Simulation summary

The (001) surface of SrMg2Rh (Cmcm) (12.0 Å film) was studied in GGA-PBEsol, where its work function φ equals 3.3 eV.